First-principles data

GaAl₃N₃P [Cm] | PBEsol | lowest zone-center optical phonon frequency (negative if imaginary): 133.3 cm⁻¹
LaAlSeS [Pm] | PBEsol | θD from elastic constants: 328.2 K